Calculated properties

We ran optB88-vdW on MgZn3O4 (P3m1) (+2.4% biaxial strain in the (11-20) plane) and found that its E_strain is 7.853 meV/atom and its average of the two in-plane principal stresses (tension taken as positive) is 4.412 GPa.

When FeSe (P4/nmm) (at the lattice parameters of FeS) is calculated with rev-vdW-DF2, the mean distance to the closest neighbouring atom is 2.273 angstrom and the Se-site bond length averaged over the 4 nearest neighbours is 2.273 angstrom.

We ran LDA on HfTi₃AlN₃ (P-3m1) (+3.6% axial strain in the [0001] direction) and found that its E_strain is 14.03 meV/atom and its uniaxial stress (tension positive) is 11.01 GPa.

When D03 Fe₃Al is calculated with PBEsol, the volume is 11.3 Å3/atom.

When NbMnCoGa (F-43m) is calculated with PBEsol, the calculated VBM–CBM gap is 0.00 eV.

We ran MACE-MPA-0 (machine-learned potential) on TiVC2 (R-3m) and found that its volume is 9.5 Å3/atom.

We ran PBE on CaTiO₂Te (P4/mmm) and found that its lowest zone-center optical phonon frequency (negative if imaginary) is -431.4 1/cm.

When ZrMoTi₂O₈ (C222) is calculated with PBE, the volume is 12.8 Å3/atom.